{"formula": "Na2Li2V4SeS7", "sg": "#8", "xc": "GW (G0W0@r2SCAN)", "computed band gap [eV]": 0.8}
{"formula": "TaCo2NiSi5", "case": "(11-20)-cut slab, about 8 Å thick, orientation given in the ordered crystal's axes, with platinum in place of the outermost cobalt", "xc": "HSE06", "computed band gap [eV]": 0.0}
{"formula": "Mn3Co7", "sg": "#123", "xc": "GGA-PBEsol", "remark": "not the ground state; doubtful", "computed band gap [eV]": 0.0}
{"formula": "NaLi3Ti4Ir4Sn4", "sg": "#215", "xc": "SCAN+rVV10", "computed band gap [eV]": 1.2}
{"formula": "ZrMo4", "sg": "#87", "case": "(100) surface, 14.3-Å-thick slab", "xc": "HSE06", "computed band gap [eV]": 0.0}
{"formula": "Sr4Bi2S", "sg": "#139", "xc": "HSE06", "computed band gap [eV]": 0.8}
{"formula": "ScGa3Al2P6", "sg": "#21", "xc": "GGA-PBEsol", "computed band gap [eV]": 1.3}
{"formula": "NbCoCuIn", "sg": "#216", "case": "(110) surface, 10.8-Å-thick slab", "xc": "HSE06", "computed band gap [eV]": 0.0}